Simulation summary

ScHf₄N₄ (I4/m, tetragonal) by r2SCAN => ωp 4.13 eV, RMS Fermi velocity 5.13 ×10⁵ m/s, ρλ 16.1 ×10⁻¹⁶ Ω m², lowest plasma frequency ωp 3.79 eV, highest plasma frequency ωp in any direction 4.73 eV, product of resistivity and electron mean free path along the most favourable axis 13.7 ×10⁻¹⁶ Ω m²
CsCo2AsBr8 (R-3) by HSE06 => calculated band-gap energy 3.3 eV
SbCl₂F₅ (P1̄, triclinic) by r2SCAN+rVV10 => elastic stiffness C45 -3.1 GPa, elastic stiffness C46 1.4 GPa, elastic stiffness C56 0.6 GPa
PdTe (R3̄m, rhombohedral) by r2SCAN+rVV10 => resistivity × MFP, worst axis 15.3 ×10⁻¹⁶ Ω m²
CsMn4As3 (P4/mmm) by r2SCAN => E_form -0.6 eV per atom
Sc₃O₂N (Immm, orthorhombic) by r2SCAN => oxygen electric field gradient (Vzz) -0.35 ×10²¹ V/m², asymmetry parameter of the electric field gradient at O 0.53, size of the O NMR quadrupolar coupling CQ 0.215 MHz, maximum oxygen nuclear quadrupole resonance (NQR) frequency 0.061 MHz, nitrogen electric field gradient (Vzz) 0.61 ×10²¹ V/m², asymmetry parameter of the electric field gradient at N 0.72
Al₂CrS₄ (Imma, orthorhombic) by r2SCAN => elastic stiffness C11 165 GPa, elastic stiffness C12 42.7 GPa, elastic stiffness C13 66.3 GPa, elastic stiffness C22 174 GPa, elastic stiffness C23 72.8 GPa, elastic stiffness C33 117 GPa
Pb₄Bi₂Te₇ (R3̄m, rhombohedral) by r2SCAN+rVV10 => E_form -0.4 eV per atom
CaPt₂GaGe (P4/nmm, tetragonal) by r2SCAN => interband contribution to ε2 at 3 eV 6.5, interband contribution to ε2 at 5 eV 6.4
Pd₅In₂Sb (I4/mmm, tetragonal) by r2SCAN => mean atoms-in-molecules (AIM) charge on Pd -0.36 e, mean atoms-in-molecules (AIM) charge on In 0.70 e, mean atoms-in-molecules (AIM) charge on Sb 0.41 e
La2Pt6SnB (R-3m) by r2SCAN => resistivity × MFP, worst axis 25.5 ×10⁻¹⁶ Ω m²
NpBr₃F (Ima2, orthorhombic) by r2SCAN+rVV10 => hole effective mass along a 1.7 mₑ, hole mass along the b-axis 5.4 mₑ, hole effective mass along [001] 12 mₑ
Mg₁₄ZnBi (Amm2, orthorhombic) by r2SCAN => Zn 3d orbital occupancy per atom 10, EF-referenced center of mass of the occupied Zn 3d partial DOS -7.38 eV, Bi 6s orbital occupancy per atom 2.0, EF-referenced center of mass of the occupied Bi 6s partial DOS -11.50 eV, Bi 6p orbital occupancy per atom 4.6, EF-referenced center of mass of the occupied Bi 6p partial DOS -3.39 eV
Y₃Zn₄Al₇ (C2/m, monoclinic) by r2SCAN => absorption cross section per unit volume of a small sphere in water from 400 to 700 nm 11 μm²/μm³, absorption cross section per unit volume of a small sphere in water from 700 to 1350 nm 4.9 μm²/μm³
Pd₆Ag₂P (Fm3̄m, cubic) by r2SCAN => palladium 4d density of states at the Fermi energy per eV per palladium atom 0.25, silver 4d density of states at the Fermi energy per eV per silver atom 0.092, phosphorus 3p density of states at the Fermi energy per eV per phosphorus atom 0.37
C₁₄H₁₄ClNO₂S (P1̄, triclinic) by r2SCAN+rVV10 => size of the S NMR quadrupolar coupling CQ 5.99 MHz, maximum sulfur nuclear quadrupole resonance (NQR) frequency 3.03 MHz, chlorine electric field gradient (Vzz) 35.0 ×10²¹ V/m², asymmetry parameter of the electric field gradient at Cl 0.15, size of the Cl NMR quadrupolar coupling CQ 69.0 MHz, maximum chlorine nuclear quadrupole resonance (NQR) frequency 34.6 MHz